r2SCAN with HSE06 band edges run on Zn3SeS2 [Cc], V_Zn center, site 4a at 0.02 0.24 0.5 finished: unpaired electron count at charge +2 = 0.00, unpaired electron count at charge -1 = 1, unpaired electron count at charge -2 = 0.00